First-principles data

m-Hf0.5Zr0.5O2 (111) slab in vacuum (P21/c, 6 cation layers), Hf and Zr in alternate planes, bare, doped with 2 N for O and 1 O vacancy per 49 Å² cell, dopants in the second cation layer by one-shot HSE06 on r²SCAN+rVV10 orbitals and geometries (remark: not checked against measurements; includes a lasting rearrangement of the host; the k-mesh can miss a band edge) => ionisation energy I for the face near the dopant sites 6.92 eV, ionization energy at the surface far from the dopants 7.65 eV, electron affinity of the surface near the dopants 1.97 eV, EEA at the face opposite the dopant side 2.71 eV, calculated Eg (counting any surface states) 4.95 eV
Ir(CH2CHCH2)(CH2CHCH)* dissociation into Ir(CH2CHCH2)* and CH2CHCH* on Ir(100) by rev-vdW-DF2 (remark: this method puts whole depositions too far uphill) => ΔE_rxn (species adsorbed separately) -0.19 eV
lone S adatom on Ti-terminated TiN(111) with nothing else adsorbed by transition-state theory on r²SCAN+rVV10 with rev-vdW-DF2's prefactor (remark: this method missed its lab check on barriers; the program warned about an electronic state; the slab's magnetism may be an artefact) => surface-diffusion hop rate per path, lowest-barrier direction, 25 °C 4e+07 s⁻¹, surface-diffusion hop rate per path, lowest-barrier direction, 100 °C 3.6e+08 s⁻¹, surface-diffusion hop rate per path, lowest-barrier direction, 250 °C 4.4e+09 s⁻¹, surface-diffusion hop rate per path, lowest-barrier direction, 400 °C 1.8e+10 s⁻¹
transformation of NH2OH plus SiH(OH)(SiH3)2 into Si(OH)(ONH2)(SiH3)2 plus H2 under aqueous conditions, 1 M in pure H2O, no dissociation, no explicit solvent waters by ωB97M-V/C-PCM//B3LYP-D4 (remark: checked against only a few measurements) => free energy of reaction ΔGr (T = 25 °C) -70.6 kJ mol⁻¹
one HF molecule on free-standing monolayer h-BN with a four-atom pore (one N and its three nearest neighbours) whose 6 edge atoms are each terminated by one H, physisorbed configuration by r²SCAN+rVV10 => molecular F-H bond length 0.971 Å, largest sheet-atom displacement 0.30 Å, net magnetic moment 0.00 μB
vacuum-separated ZrO2 (100) slab containing 6 cation planes and constructed from the non-centrosymmetric orthorhombic structure (space group Pca2_1), polar axis c, 1×2 cell, bare, doped with 1 N for O and 1 F for O per 51 Å² cell, dopants in the second cation layer by r²SCAN on r²SCAN+rVV10 geometries (remark: not checked against measurements; the doped film is only metastable) => solution energy of nitrogen for host + HF + NH3 → N-doped host + H2O 1.797 eV per N, dopant-induced shift in the vacuum-level step ΔE_vac (dopant side minus far side) -0.33 eV
reaction SiH2Cl2* → SiH2Cl* + Cl* on Si-terminated PtSi(011) (axes b < a < c) precovered with 6.3 Cl per nm², 1.58 nm² surface supercell by rev-vdW-DF2 (remark: the barrier may be too high, as the path starts above the reactants' lowest state; the surface itself rearranges; the layer rearranges into a higher form than its reference, and a lower one may exist) => Cl-Si separation at the saddle point for the dissociating bond 2.48 Å, abs(ν_imag) at the TS, rigid slab 118 cm⁻¹, net adsorbate charge at the transition state from Bader analysis -0.19 e, ΔZPE‡ (forward) -0.09 eV
interstitial F near the interface of amorphous HfO2 on amorphous InGa3Zn2O8, 5.4 Å into the amorphous InGa3Zn2O8 from interface 1, bonded to 1 Ga at charge +1, bonded to 2 Zn at charge -1 by r²SCAN (remark: one site in one model; a metastable level in HSE06; the glass itself may hold the carrier; includes a wider rearrangement of the stack; involves a charge at which the stack's own anions bond to each other; the defect moves or rebonds away from this site; the same calculation in HSE06 missed its lab check) => trap energy ET − EV for the +1/0 transition, with respect to the a-InGa3Zn2O8 valence band 1.42 eV
Ta(110) (clean surface), C atom (in C8H13Pt; bonded to H and 2 C, and to 2 Ta of the surface) of reacted Pt(MeCp)Me3 (split into C8H13Pt (on Ta) and CH3 (on Ta)), at a coverage of 0.81/nm² by PBEsol ΔSCF on r²SCAN+rVV10 geometries (remark: its lab check passed, but had no case like this; other products may be lower) => C 1s BE (vs. EF, one-point calibration to experiment) 284.21 eV
amorphous indium gallium zinc oxide with an atomic ratio of In:Ga:Zn = 4:1:1, In atom (bonded to 5 O; 3.57 Å from the defect) at an O vacancy (charge +2; the missing O was bonded to 3 In and 1 Ga; nearest metals Ga at 2.3 Å, In at 2.6 Å, In at 2.6 Å, In at 2.6 Å and Zn at 2.7 Å) by r²SCAN (remark: such values missed their lab check, which had only other elements; a learned potential made the glass) => C_Q(¹¹⁵In) 187 MHz, η (EFG) 0.84
amorphous indium-zinc oxide (1:3 In:Zn), O atom (bonded to 1 In and 3 Zn; 3.86 Å from the defect) at an O vacancy holding one H (charge +1; as H on metal; the missing O was bonded to 3 In and 1 Zn; nearest metals In at 2.0 Å, In at 2.3 Å, Zn at 2.6 Å, In at 2.7 Å and In at 3.6 Å) by LAK on r²SCAN geometries (remark: such values missed their lab check; a learned potential made the glass) => electric quadrupole coupling constant C_Q of the O-17 nucleus 2.24 MHz
tetragonal rutile tin(IV) oxide, Bi incorporated on the Sn sublattice (Bi_Sn), charge 0, spin 1/2, about D2h symmetry, nucleus: Sn with 6 O at 2.05 to 2.08 Å, 3.25 Å from the atom with the most spin, mean of 2 alike by r²SCAN on HSE06 geometries => net unpaired spin inside the atomic Voronoi polyhedron 0.003 electrons
bixbyite indium sesquioxide (space group No. 206), Ga incorporated on the In sublattice complexed with a native O interstitial (Ga_In–O_i), charge-state-specific ground-state geometry by HSE (remark: the supercell may bias an open shell's anisotropy; not checked against measurements) => lowest principal elastic dipole moment at charge +1 and EF = Ev (positive sign: defect expands the lattice) -1.8 eV, median eigenvalue of Pij for q = +1 and EF = Ev (positive = lattice expansion) 0.9 eV, largest eigenvalue of the defect force-dipole tensor at charge +1, with the Fermi level at the valence band edge (positive when the defect expands the lattice) 6.0 eV
bare m-HfO2(001) surface, surface Hf atom (bonded to 4 O, and to N of the adsorbate; 0.8 Å below the adsorbate-free surface's top heavy atom) beside intact adsorbed HfCp(NMe2)3, at a coverage of 0.95/nm² by r²SCAN on r²SCAN+rVV10 geometries (remark: the surface is metastable, as it has a lower form; partly dissociated, with a bond stretched by over 18%; a bond of the surface opens) => net Bader charge of the hafnium atom in the ground state 2.54 e
aqueous Sc-O scission with HF as the etching species (ScF2(H2O)-OSc(OH)2(H2O) cluster for Sc2O3), pathway with the entering group first bound to the metal, at 1 M etchant with 3 more explicit waters by ωB97M-V/SMD//B3LYP-D4 (remark: this method missed its lab check; the change with temperature is unreliable; the metal has fewer neighbors than in many solids, so may react far more easily than its film; the metal may hold too few waters; ωB97M-V's barriers on metals are below measured ones; forms with a further bridge, which can be much lower, were left out) => log10 of the Eyring rate constant per bond (s⁻¹) at 80 °C and 1 M etchant 5.6
m-ZrO2 (001) slab in vacuum (P21/c, 6 cation layers), (2×1) surface supercell, unpassivated, 1 Zn_Zr + 1 V_O per 54 Å², dopants in the central layers by r²SCAN on r²SCAN+rVV10 geometries (remark: not checked against measurements; the doped film is only metastable) => solution energy, taking up wurtzite ZnO and giving off monoclinic ZrO2 1.608 eV per Zn, absolute change on doping in the vacuum-level difference between the two faces 0.22 eV
α-aluminium oxide, Mo incorporated on the Al sublattice (Mo_Al), N↑ − N↓ equivalent to 2 μB at q = +1 and 3 μB at q = 0 by HISS (remark: such values missed their lab check) => emission FWHM at 0 K for electron capture in charge state +1 0.79 eV, 0 K emission peak width (FWHM) for capture of a VBM hole by the 0 charge state 0.77 eV
an adlayer of CH3O on Co/Si-terminated CoSi2(110), 1.21 nm² cell by optB88-vdW//rev-vdW-DF2 (remark: not checked against measurements) => average formation energy per adsorbate at a coverage of 0.8 nm⁻², relative to gas-phase CH4, H2O and H2 -0.27 eV, average formation energy per adsorbate at a coverage of 3.3 nm⁻², relative to gas-phase CH4, H2O and H2 -0.17 eV, average formation energy per adsorbate at a coverage of 4.9 nm⁻², relative to gas-phase CH4, H2O and H2 -0.03 eV, average formation energy per adsorbate at a coverage of 6.6 nm⁻², relative to gas-phase CH4, H2O and H2 0.06 eV, average formation energy per adsorbate at a coverage of 8.2 nm⁻², relative to gas-phase CH4, H2O and H2 0.18 eV, average formation energy per adsorbate at a coverage of 9.9 nm⁻², relative to gas-phase CH4, H2O and H2 0.42 eV
amorphous In-Ga-Zn oxide (In:Ga:Zn = 2:1:1), O atom (bonded to 3 In and 1 Zn; 3.29 Å from the defect) at an O vacancy with one H 2.6 Å away (charge -1; as H on metal; the missing O was bonded to 1 In, 1 Ga and 2 Zn; the metals nearest to the vacant site are Ga at 1.6 Å, In at 1.7 Å, Zn at 2.2 Å, Zn at 2.3 Å and Zn at 3.6 Å) by HSE06 on r²SCAN geometries (remark: such values missed their lab check; a learned potential made the glass; metals trap two of the electrons, and in HSE06 such forms are almost never as stable as charge +1) => electric quadrupole coupling constant C_Q of the O-17 nucleus -2.60 MHz
amorphous indium-zinc oxide (2:1 In:Zn), O atom (bonded to 4 In; 2.59 Å from the defect) at an O vacancy with one H 4.4 Å away (charge -1; as H on metal; the missing O was bonded to 2 In and 2 Zn; the metals nearest to the vacant site are In at 1.8 Å, In at 2.0 Å, Zn at 2.2 Å, Zn at 3.2 Å and In at 3.5 Å) by LAK on r²SCAN geometries (remark: such values missed their lab check; a learned potential made the glass; the structure isn't a minimum in HSE06; it may ionize in a larger cell; metals trap two of the electrons, and in HSE06 such forms are almost never as stable as charge +1) => electric quadrupole coupling constant C_Q of the O-17 nucleus -1.20 MHz
single Co adatom at a close-packed step of fcc Co(100) by r²SCAN+rVV10 (remark: this method missed its lab check on metal adatoms) => ΔE_ads at the bottom of the step, from the free atom (negative for exothermic adsorption) -4.561 eV
amorphous indium-gallium oxide (1:1 In:Ga), O atom (bonded to 2 In and 1 Ga; 2.63 Å from the defect) at interstitial H (charge -1; as a hydroxyl; nearest metals Ga at 2.4 Å, In at 2.5 Å, In at 2.6 Å, Ga at 2.6 Å and Ga at 2.8 Å) by LAK on r²SCAN geometries (remark: such values missed their lab check; a learned potential made the glass; it may ionize in a larger cell; metals trap two of the electrons, and in HSE06 such forms are almost never as stable as charge +1; includes a lasting rearrangement of the glass) => electric quadrupole coupling constant C_Q of the O-17 nucleus 2.79 MHz
amorphous InGaZnO4, In atom (bonded to 6 O; 3.78 Å from the defect) at an O vacancy holding one H (charge -1; as H on metal; the missing O was bonded to 2 Ga and 1 Zn; nearest metals Ga at 1.5 Å, Ga at 1.5 Å, Zn at 2.0 Å, Zn at 3.8 Å and In at 3.8 Å) by r²SCAN (remark: such values missed their lab check, which had only other elements; a learned potential made the glass; metals trap two of the electrons, and in HSE06 such forms are almost never as stable as charge +1; the sign means little, as η is near 1) => C_Q(¹¹⁵In) -232 MHz, η (EFG) 0.91
amorphous In-Ga-Zn oxide (In:Ga:Zn = 3:1:1), O atom (bonded to 1 In, 1 Ga and 2 Zn; 2.94 Å from the defect) at interstitial H (charge -1; as H on metal; nearest metals In at 1.9 Å, In at 2.2 Å, Ga at 2.8 Å, Zn at 2.9 Å and In at 2.9 Å) by r²SCAN (remark: such values missed their lab check; a learned potential made the glass; usually not the lowest form at this charge) => electric quadrupole coupling constant C_Q of the O-17 nucleus 1.38 MHz, η (EFG) 0.84